orthorhombic MnO (Pmc2_1, #26)
functional: r2SCAN
net spin moment: 0.00 μ_B/atom